BEEF-vdW gives LiCdAs in R-3m a formation enthalpy of -0.31 eV/atom. PET-MAD-S 1.6 (machine-learned potential) gives Ga2ZnZr in P4/mmm, tetragonal (under 1.5 GPa pressure) (remark: without LO-TO splitting) a highest Γ-point phonon frequency of 236 cm^-1. mTASK gives BaHBrCl in Pm (-1% biaxial strain in the (001) plane) a theoretical band gap of 7.93 eV. EAM (force field) gives Ag3Au2 in Immm, orthorhombic a Hill-averaged shear modulus GH of 34.30 GPa, a polycrystalline Young's modulus (Hill) of 94.33 GPa, a Poisson's ratio (Hill) of 0.375, a polycrystalline longitudinal sound velocity of 3.475 km/s, an isotropic aggregate VS of 1.554 km/s and a Debye temperature (elastic) of 203.9 K. GW (G0W0 from PBE) gives rock-salt hafnium carbide in Fm-3m, cubic an electronic density of states near the Fermi level (within about 0.2 eV) of 0.125 states/eV per atom. PBEsol+DMFT predicts that Mo2Ti3Nb4 in P-3m1, trigonal has a theoretical band gap of 0.00 eV. GFN1-xTB (tight binding) gives GaAl3As4 in P-3m1 (remark: doubtful: it relaxed to a cell whose proportions differ from the given one's by over 8%; without LO-TO splitting) a highest Γ-point phonon frequency of 268 cm^-1. r²SCAN gives SnSi5C6 in P1, triclinic an electron band mass of 0.32 mₑ. TPSS predicts that B19 AuTi martensite ((100) plane strained biaxially by -1%) has a theoretical band gap of 0.00 eV. PBEsol predicts that ZnCd3Se3Te in Pm, monoclinic has an electron band mass of 0.06 mₑ. HSE06 gives CoAsS in Pca21 a cell length a of 5.545 Å, a length of lattice vector b of 5.552 Å, a cell parameter along the c axis of 5.540 Å, a calculated density of 6.462 g/cm^3, an average nearest-neighbor distance of 2.271 Å and a mean interatomic distance between arsenic and its 4 nearest neighbouring atoms of 2.328 Å. As measured, CoAsS (Pca21) has a = 5.57 Å (cobaltite, on the paper's own axes) and a density of 6.33 g/cm³. PET-OMat-S (machine-learned potential) predicts that AlInCu2Se4 in I-42m, tetragonal has a min. optical phonon freq. at Γ (imag. as negative) of 54.04 cm^-1. r²SCAN gives RePd2 in Cmcm a min. optical phonon freq. at Γ (imag. as negative) of 114.6 cm^-1. r²SCAN predicts that Ag2CuAu3 in C2/m, monoclinic (uniaxial strain ∥ [010]: +3%, transverse dimensions constant) has an average nearest-neighbor distance of 2.840 Å, a minimum first-shell distance around Au of 2.826 Å and a maximum first-shell Au–neighbour separation r_max of 2.944 Å. vdW-DF3-opt2 gives KNbO2 in R3m a hole effective mass (harmonic mean over directions) of 0.564 mₑ. WC predicts that GaTi2N in R-3m, rhombohedral (remark: doubtful: it includes the strain energy of another functional's geometry) has a formation enthalpy of -1.30 eV/atom. PBEsol gives GaGeO3 in P-31m, trigonal a formation enthalpy of -1.71 eV/atom. r2SCAN+rVV10 predicts that ordered GaAs0.8Sb0.2 in I-4, tetragonal (remark: doubtful: it includes the strain energy of another functional's geometry) has a formation enthalpy of -0.38 eV/atom. MS1 gives PbMn in P2_13, cubic an electronic density of states near the Fermi level (within about 0.2 eV) of 0.607 states/eV per atom, a spin polarisation near the Fermi level of -42.31 % and a highest spin moment of any atom of 4.076 Bohr magnetons. r2SCAN+D3(BJ) predicts that MgBi2Te4 in R-3m (+2.4% shear strain between [0001] and [1-100]) has an average nearest-neighbor distance of 2.989 Å, a minimum first-shell distance around Bi of 3.024 Å and a maximum first-shell Bi–neighbour separation r_max of 3.276 Å. r²SCAN predicts that Bi3Sr6IBr2 in C2/m, monoclinic ((001) plane strained biaxially by +1.5%) has a min. optical phonon freq. at Γ (imag. as negative) of 21.81 cm^-1. EAM (force field) gives Cu4Pt in I4/m, tetragonal a Hill-averaged shear modulus GH of 55.84 GPa, a polycrystalline Young's modulus (Hill) of 149.5 GPa, a second-order elastic constant C11 of 218.8 GPa, a second-order elastic constant C12 of 115.6 GPa, a second-order elastic constant C13 of 134.3 GPa and a second-order elastic constant C33 of 185.9 GPa. LDA predicts that Zn3MgSe2Te2 in Amm2, orthorhombic has a V/N of 25.6 Å³ per atom. MACE-MPA-0 (machine-learned potential) predicts that Sn3SiGe4 in Amm2 (+1% biaxial strain in the (100) plane, other dimensions held) has an energy relative to the unstrained structure of 1.967 meV per atom and a mean biaxial stress (tension positive) of 1.126 GPa.